Q: What does rev-vdW-DF2 give for W2Mo2S3Te5 [Pm, #6] (remark: doubtful: the gap is so narrow that the bands may be inverted)?
A: The electron effective mass is 0.55 electron masses.

Task: estimate the DFT (PBEsol) result for BeCd2HgSe4 [Pm, #6].
Answer: electron effective mass 0.05 electron masses

Q: What does DFT (r2SCAN) give for PbSiC2 [P3m1, #156] (lattice parameters set to SnSiC2 values)?
A: The electron effective mass is 0.43 electron masses.

Q: What does revPBE give for w-BN [P63mc] (-1.2% uniaxial strain along [1-100])?
A: The electron effective mass is 0.42 electron masses.

Task: estimate the DFT (PBE) result for germanium nitride (Ge3N4) [I-43d, #220].
Answer: electron effective mass 0.19 electron masses

Task: estimate the rev-vdW-DF2 result for GeBi2Sb2Te7 [P3m1] (-1% biaxial strain in the (0001) plane) (remark: doubtful: the gap is so narrow that the bands may be inverted).
Answer: electron effective mass 0.11 electron masses

Q: What does BLYP give for thorium titanate (ThTi2O6) [C2/c, #15]?
A: The electron effective mass is 3.07 electron masses.

Task: estimate the mBJ result for Sn3GeO8 [Pmmm] (+0.75% shear strain between [001] and [010]).
Answer: electron effective mass 0.24 electron masses

Q: What does DFT (PBE) give for MgZn3O4 [Cm, #8] (+4.5% isotropic strain within the (001) plane)?
A: The electron effective mass is 0.19 electron masses.

Task: estimate the DFT (PBEsol) result for Y2InN3 [P-3m1, #164].
Answer: electron effective mass 0.41 electron masses

Task: estimate the DFT (PBE) result for Li2SbNbO6 [R-3] (-1% uniaxial strain along [11-20]) (remark: doubtful).
Answer: electron effective mass 0.70 electron masses

Q: What does DFT (PBE) give for Li2SnF6 [P-31m]?
A: The electron effective mass is 0.80 electron masses.

Task: estimate the DFT (PBE) result for Pb2STe [Pmm2] (+1.5% biaxial strain in the (100) plane).
Answer: electron effective mass 0.22 electron masses

Q: What does SCAN give for PbZnTiO4 [I4mm] (remark: doubtful)?
A: The electron effective mass is 1.16 electron masses.

Q: What does DFT (PBEsol) give for Mg2CdBeS4 [Cm, #8]?
A: The electron effective mass is 0.24 electron masses.

Task: estimate the GFN1-xTB (tight binding) result for Si5GeN8 [Cc, #9].
Answer: electron effective mass 1.13 electron masses